formula  functional  valence offset (film less substrate) [eV]  conduction offset (film less substrate) [eV]
cubic sodium bromide (100) grown on cubic aluminum arsenide (110)  r2SCAN+rVV10 with HSE06 band edges  -2.05  1.30
Fm-3m NaF(100) on Fm-3m MgO(100)  r2SCAN+rVV10 with HSE06 band edges  -2.95  -0.807
cubic sodium selenide (111) grown on monoclinic arsenic triselenide (010)  r2SCAN+rVV10 with HSE06 band edges  0.156  1.14
orthorhombic indium phosphate (011) grown on tetragonal Si₃Ge(110) [diamond structure (100)]  r2SCAN+rVV10 with HSE06 band edges  -3.56  0.146
cubic lithium telluride (110) grown on cubic barium sulfide (100)  r2SCAN+rVV10 with HSE06 band edges  1.16  1.02
cubic sodium chloride (100) grown on tetragonal SrZnF₄(001)  r2SCAN+rVV10 with HSE06 band edges  1.92  0.950
cubic lithium sulfide (111) grown on trigonal CaZn₂P₂(0001), coincidence cell 2  r2SCAN+rVV10 with HSE06 band edges  -1.53  1.30
cubic cadmium telluride (110) grown on tetragonal Rb₂CaH₄(001)  r2SCAN+rVV10 with HSE06 band edges  1.72  -1.42